Within r²SCAN+rVV10, the (100) surface of K2ReOCl5 (Pnma) (ending in half a plane of O2Cl2 over Re, 2 Cl, 2 K, Cl, 2 Cl, Cl, 2 K, 2 Cl, Re and O2Cl2, from the bulk band edges) is found to have an electron affinity of 4.61 eV. Within r2SCAN, the (110) surface of chalcopyrite ZnSiAs2 (I-42d) (ending in ZnSiAs2 over ZnSiAs2, from the bulk band edges) is found to have an electron affinity of 3.76 eV.